First-principles data

Task: estimate the r²SCAN+rVV10 result for Rb3SeI (Pnma).
Answer: electric field gradient Vzz at Se 2.77 ×10²¹ V/m², EFG asymmetry parameter η at the Se site 0.50, electric field gradient Vzz at I 4.54 ×10²¹ V/m², EFG asymmetry parameter η at the I site 0.85, magnitude of e²qQ/h at the I site 75.6 MHz and highest I NQR frequency 20.5 MHz

Task: estimate the r²SCAN+rVV10 result for C7H15NO5 (P21).
Answer: electric field gradient Vzz at N -2.60 ×10²¹ V/m², EFG asymmetry parameter η at the N site 0.79, magnitude of e²qQ/h at the N site 1.29 MHz and highest N NQR frequency 1.22 MHz

Q: What does r²SCAN give for Ti2GaSr3O9 (P-3m1)?
A: The electric field gradient Vzz at Ga is -0.06 ×10²¹ V/m², the EFG asymmetry parameter η at the Ga site is 0.00, the magnitude of e²qQ/h at the Ga site is 0.255 MHz, the highest Ga NQR frequency is 0.128 MHz, the electric field gradient Vzz at Ti is 0.11 ×10²¹ V/m² and the EFG asymmetry parameter η at the Ti site is 0.00.

Task: estimate the r²SCAN result for AlMg14Sb (P-6m2).
Answer: electric field gradient Vzz at Sb 7.26 ×10²¹ V/m², EFG asymmetry parameter η at the Sb site 0.00, magnitude of e²qQ/h at the Sb site 95.3 MHz and highest Sb NQR frequency 28.6 MHz

Task: estimate the r²SCAN result for Ir2Co (I4/mmm).
Answer: electric field gradient Vzz at Co 2.50 ×10²¹ V/m², EFG asymmetry parameter η at the Co site 0.00, magnitude of e²qQ/h at the Co site 25.4 MHz and highest Co NQR frequency 5.45 MHz

Q: What does r²SCAN give for ScCm2NbO7 (Imma)?
A: The electric field gradient Vzz at Sc is 4.74 ×10²¹ V/m², the EFG asymmetry parameter η at the Sc site is 0.59, the magnitude of e²qQ/h at the Sc site is 25.2 MHz, the highest Sc NQR frequency is 5.21 MHz, the electric field gradient Vzz at Nb is 12.0 ×10²¹ V/m² and the EFG asymmetry parameter η at the Nb site is 0.32.

Q: What does r²SCAN give for PuPtPbO6 (P-31c)?
A: The electric field gradient Vzz at Pb is -12.2 ×10²¹ V/m², the EFG asymmetry parameter η at the Pb site is 0.00, the electric field gradient Vzz at Pu is 16.7 ×10²¹ V/m², the EFG asymmetry parameter η at the Pu site is 0.00, the electric field gradient Vzz at O is 10.2 ×10²¹ V/m² and the EFG asymmetry parameter η at the O site is 0.75.

Task: estimate the r²SCAN+U result for KNiAsF6 (P3).
Answer: electric field gradient Vzz at K -1.49 ×10²¹ V/m², EFG asymmetry parameter η at the K site 0.00, magnitude of e²qQ/h at the K site 2.17 MHz, highest K NQR frequency 1.09 MHz, electric field gradient Vzz at Ni 0.91 ×10²¹ V/m² and EFG asymmetry parameter η at the Ni site 0.00

Q: What does r²SCAN give for IrCoZr2 (Amm2)?
A: The electric field gradient Vzz at Co is 3.64 ×10²¹ V/m², the EFG asymmetry parameter η at the Co site is 0.43, the magnitude of e²qQ/h at the Co site is 37.0 MHz and the highest Co NQR frequency is 7.78 MHz.

Q: What does r²SCAN give for ordered BaGa0.25Al0.75 (Pmm2)?
A: The electric field gradient Vzz at Ga is 4.29 ×10²¹ V/m², the EFG asymmetry parameter η at the Ga site is 0.90, the magnitude of e²qQ/h at the Ga site is 17.7 MHz and the highest Ga NQR frequency is 10.0 MHz.

Q: What does r²SCAN give for HfIn2F6 (P-3m1)?
A: The electric field gradient Vzz at In is -9.38 ×10²¹ V/m², the EFG asymmetry parameter η at the In site is 0.00, the magnitude of e²qQ/h at the In site is 175 MHz, the highest In NQR frequency is 29.2 MHz, the electric field gradient Vzz at Hf is -2.89 ×10²¹ V/m² and the EFG asymmetry parameter η at the Hf site is 0.00.

Task: estimate the r²SCAN result for Ga3Pt4ScLa2 (P-4m2).
Answer: electric field gradient Vzz at La 5.95 ×10²¹ V/m², EFG asymmetry parameter η at the La site 0.95, magnitude of e²qQ/h at the La site 29.7 MHz, highest La NQR frequency 5.73 MHz, electric field gradient Vzz at Sc 2.17 ×10²¹ V/m² and EFG asymmetry parameter η at the Sc site 0.00